aluminum nitride, hafnium–boron complex (HfAl–BAl), charge 0, spin 1/2, about C1 symmetry, nucleus: B with 4 N at 1.58 to 1.71 Å, part of the defect, 3.16 Å from the atom with the most spin / hybrid DFT (HSE06) / CQ(¹¹B): -0.61 MHz / electric field gradient asymmetry parameter: 0.88 / atomic spin population (Voronoi partitioning): 0.030 electrons / spin-up minus spin-down s occupation in the atom's PAW sphere: 0.011 electrons / local p-channel spin population (PAW-sphere projection): 0.018 electrons
hexagonal boron nitride, vacancy–nitrogen complex (VB–NB), at the measured lattice, charge 0, spin 1/2, about Cs symmetry, nucleus: B with 3 N at 1.39 to 1.47 Å, 1.39 Å from the atom with the most spin / r2SCAN on HSE06 geometries / CQ(¹¹B): 3.67 MHz / atomic spin population (Voronoi partitioning): -0.006 electrons
4H-silicon carbide (P6_3mc), scandium–boron complex (ScSi–BC), 4H polytype, charge -1, spin 1/2, on the hexagonal site of C and the quasi-cubic site of Si, about Cs symmetry, nucleus: B with 3 Si at 1.90 to 1.91 Å and 1 Sc at 2.15 Å, part of the defect and with the most spin / hybrid DFT (HSE06) / CQ(¹¹B): 2.03 MHz / electric field gradient asymmetry parameter: 0.07 / atomic spin population (Voronoi partitioning): 0.552 electrons / spin-up minus spin-down s occupation in the atom's PAW sphere: 0.021 electrons / local p-channel spin population (PAW-sphere projection): 0.296 electrons
zinc-blende SiGe, fluorine–boron complex (F(i)–B(Ge)), an ordered alloy, charge -1, spin 1/2, about Cs symmetry, nucleus: B with 4 Si at 2.02 to 2.09 Å, part of the defect, 4.92 Å from the atom with the most spin / r2SCAN on HSE06 geometries (remark: this charge is never the stable one; probably depends on the cell's size) / CQ(¹¹B): -0.41 MHz / atomic spin population (Voronoi partitioning): 0.001 electrons